crystal  symmetry  case  theory  remark  result
ScZnInO4  R3m  +2% biaxial strain in the (0001) plane  GGA-PBE  -  E_strain 8.770 meV/atom; average of the two in-plane principal stresses (tension taken as positive) 5.387 GPa
intermetallic Mo4RuCo  No. 166  at a pressure of 6 GPa  DFT-LDA  -  mean atomic volume 15.3 A^3/atom
VMoN2 (vanadium molybdenum nitride)  No. 123  at a pressure of 9 GPa  DFT-LDA  -  density of states within about 0.2 eV of the Fermi energy 0.778 states/eV per atom
SnSe (tin selenide)  -  2D sheet  HSE06@PBE  -  theoretical min. direct gap 1.333 eV
SbTe3  No. 160  -  AM05  -  density of states within about 0.2 eV of the Fermi energy 0.639 states/eV per atom; Fermi-surface average of v_F 7.737 10⁵ m/s
ordered Hf0.5Zr0.5S2  -  2D sheet  revPBE  doubtful: it includes the strain energy of another functional's geometry  heat of formation -1.53 eV/atom
ordered Cd0.5Zn0.5Se  No. 156  +1.5% strain along the [0001] axis, no transverse cell relaxation  PBE+D3(BJ)  -  m_e* 0.07 mₑ
NaFeO2  R-3m  spins alternating (10-11) planes  HSE06 hybrid DFT  -  net magnetization 0.00 Bohr magnetons per atom